[DFT-r2SCAN] Ti8Co2PdSb4 in I-42m: largest spin moment within a sphere = 0.34 μB, best other order less best altermagnet = -2.9 meV per magnetic atom
[r2SCAN+rVV10] C20H13Cl2N3 in P-1: volume = 10.4 Å³/atom